Simulation summary

According to r2SCAN ΔSCF, the H-O pair (H$_{i}$–O$_{i}$) in α-quartz silicon dioxide (charge -1, atom: O with 2 Si at 1.58 to 1.72 Å, part of the defect) (remark: such values missed their lab check) has an O 1s core-level binding energy shift from the defect-free crystal of -2.65 eV, an initial-state O 1s binding-energy shift with respect to the pristine crystal of -2.49 eV and a final-state relaxation contribution to the O 1s BE shift from the perfect-lattice value of -0.16 eV.
According to rev-vdW-DF2//r2SCAN+rVV10, the reaction C4H7O2* + H* → C3H8 + CO2* at a full inhibitor layer of butanoic acid (bound by nPrCOOH + OH* → C4H7O2* + H2O; 4.5 per nm²) on a-Al$_{2}$O$_{3}$ slab with 7.2 surface OH per nm² (1.11 nm² cell) (remark: r2SCAN+rVV10 missed its lab check on layers' densities and losses; a product that is written as adsorbed lies loose; one patch of a glass that a learned potential made; other bonds change too; the slab has a lower form) has a reaction energy before product desorption of 0.53 eV, a reaction energy ΔE, products fully separated of 0.70 eV and a reaction energy for desorption of the gaseous product of 0.17 eV.
At the DFT-r2SCAN level, Mo on Hf's site in monoclinic HfO2 (P21/c) (net spin 1 μB at charge +1 and 2 μB at charge 0) (remark: the host also self-traps holes; such energies were too low in their lab check) shows a vertical transition energy for radiative hole capture, initial charge state 0 of 1.13 eV and a vertical hole photoionization energy of the defect in charge state +1 of 2.97 eV.
According to DFT-r2SCAN, an In atom (bonded to 6 O at 2.15 to 2.31 Å) in amorphous InZnO_x (In/Zn = 1/1) (defect-free, quenched sample 4) (remark: such values missed their lab check, which had only other elements; a learned potential made the glass) has a ¹¹⁵In NMR quadrupolar coupling parameter C_Q of 104 MHz and an asymmetry parameter η of the electric field gradient tensor of 0.04.
At the PBE0-D4//rev-vdW-DF2 level, the sublimation 2 Cu(OAc)(s) → Cu2C4H6O4(g) (chain structure, space group P21/m, 4 formula units per primitive cell) (remark: the same calculation in rev-vdW-DF2 missed its lab check on differences between like compounds; a free molecule has an imaginary mode) shows a static-lattice sublimation energy of 138.7 kJ/mol and a molar sublimation enthalpy Δ_subH_m(298 K) of 132.8 kJ/mol.
At the B2GP-PLYP-D3(BJ)//ωB97X-D3(BJ) level, the gas-phase dissociative ionization e⁻ + ZnEt(vinyl) → Zn(vinyl) + C2H5⁺ + 2 e⁻ (remark: not checked against measurements) shows a thermochemical threshold at 0 K of 10.93 eV.
According to PBEsol on rescaled r2SCAN geometries, an isolated 2.29 nm thick (110) slab of cubic rhodium metal (Rh) (Fm-3m, no. 225) (17 atomic layers) (remark: functionals differ widely on its moments) has a N(E$_{F}$) of 1.41 states/(eV atom).
At the LC-ωPBE-D3(BJ)/SMD//B3LYP-D4 level, Si–N bond cleavage in the silicon nitride cluster model Si(NH$_{2}$)$_{2}$(OH)-NHSiH$_{3}$ by two HF molecules in aqueous solution (3 further explicit waters, etchant at 1 mol/L, its parts already together, associative path) (remark: this method missed its lab check; probably overstates the barrier, as another protonated group would leave first; ωB97M-V's Si-N barriers are far below those from measured etch rates) shows a ΔG‡(25 °C, largest rise from reactants or any earlier minimum) of 54.3 kJ/mol and a lg(k/s⁻¹) per bond from Eyring theory at 25 °C and c(preassociated etchant) = 1 mol/L of 3.3.
According to B2GP-PLYP-D3(BJ)//ωB97X-D3(BJ), gaseous GeCl(OH)2 (name: chlorodihydroxogermanium) (remark: not checked against measurements) has a vertical ionization energy of 9.16 eV, a first adiabatic ionization energy of 7.94 eV, a vertical EA of 2.01 eV, an adiabatic electron affinity (AEA) of 3.04 eV and a vertical detachment energy (VDE) of the anion of 3.95 eV.
At the transition-state theory on r2SCAN+rVV10 level, the reaction AsH3(g) → AsH2* + H* (dissociative adsorption) at the two atoms of one dimer (bare Si and bare Si) on clean silicon (001) 2×1 surface with one carbon atom in the nearest like top-layer site not bonded to the site (2.36 nm² cell) (remark: this method missed its lab check on barriers) shows a log10 of the reaction rate per free site in s⁻¹ from the gas at 1 Torr and 600 °C of 4.4, a log10 of the reaction rate per free site in s⁻¹ from the gas at 1 Torr and 800 °C of 4.1, a log10 of the reaction rate per free site in s⁻¹ from the gas at 1 Torr and 1000 °C of 4.0, a log10 k (s⁻¹) for barrier crossing from the adsorbed state, 400 °C of 8.7, a log10 k (s⁻¹) for barrier crossing from the adsorbed state, 600 °C of 9.7 and a log10 k (s⁻¹) for barrier crossing from the adsorbed state, 800 °C of 10.2.
According to LDA on r2SCAN+rVV10 geometries, Y-for-Hf substitution at the (100)-plane 180° ferroelectric domain wall in o-phase (Pca2_1) Hf$_{0.5}$Zr$_{0.5}$O$_{2}$ (with the tetragonal pattern reversed and the polar layers in register, cations ordered in planes that alternate along c, charge -1, defect at (0, 0, 0) of the non-polar parent's cell, one defect per 51 Å² of wall, wall moving with oxygen crossing the cation plane) (remark: not checked against measurements; uncorrected for its images' field, which can attract the wall) has an activation energy for the domain wall to step through the defect (easier direction) of 0.025 eV, a domain-wall step barrier through the defect, harder direction of 0.165 eV, an overall activation energy for the domain wall to cross the defect, easier direction of 0.276 eV and an E$_{a}$ for domain-wall motion past the defect (overall, hard direction) of 0.284 eV.
At the a collision-limit estimate on CCSD(T)//PBE0-D3(BJ) level, the gas-phase reaction [AlMe2(SH)]2 → 2 AlMe2(SH) (remark: not checked against measurements) shows a maximum possible log10 k∞ at 200 °C, k∞ in s⁻¹ of 3.5, a maximum possible log10 k∞ at 300 °C, k∞ in s⁻¹ of 6.3 and a maximum possible log10 k∞ at 400 °C, k∞ in s⁻¹ of 8.3.
At the HSE06 ΔSCF on r2SCAN+rVV10 geometries level, a C atom (bonded to 3 F and C; one of 2 alike) of gaseous (hexafluoroacetylacetonato)(vinyltrimethylsilane)copper (Cu(hfac)(vtms)) (isolated molecule) (remark: its lab check passed, but lacked some of these elements) shows a binding energy E$_{b}$ of the carbon 1s level with respect to the vacuum level on a scale anchored to one measured peak of 298.40 eV and a C 1s XPS peak shift in binding energy, referenced to C with 4 bonded H neighbours in CH$_{4}$ vapour of 7.56 eV.
According to ωB97X-D3(BJ), gaseous InH2(OMe)⁺ (doublet, cation of: dihydrido(methoxo)indium) has a net atomic charge of indium in the Hirshfeld scheme of 0.82 e, a Hirshfeld charge on each terminal H atom bonded to the central In of -0.05 e, a q$_{Hirshfeld}$(OMe) of 0.28 e, an integrated spin density on the In atom (Hirshfeld partitioning) of 0.01, a Hirshfeld N$_{α}$ − N$_{β}$ for each terminal H on the central In of 0.01 and a Hirshfeld spin population of the methoxide ligand of 0.98.
At the ωB97M-V//ωB97X-D3(BJ) level, gaseous MoO2(NH2)⁻ (anion of: amidodioxomolybdenum) shows a spin multiplicity of the lowest electronic state of 1.
At the HSE06 on r2SCAN geometries level, an O atom (bonded to 2 Ga and 1 Zn; 2.49 Å from the defect) at an O vacancy holding two H (charge 0; as two H on metals; the missing O was bonded to 2 In, 1 Ga and 1 Zn; nearest metals Zn at 1.9 Å, Ga at 2.1 Å, In at 2.5 Å, In at 3.1 Å and In at 3.6 Å) in amorphous mixed oxide of indium, gallium and zinc in the atomic proportions 3:2:1 (remark: such values missed their lab check; a learned potential made the glass) shows an electric quadrupole coupling constant C_Q of the O-17 nucleus of 4.08 MHz.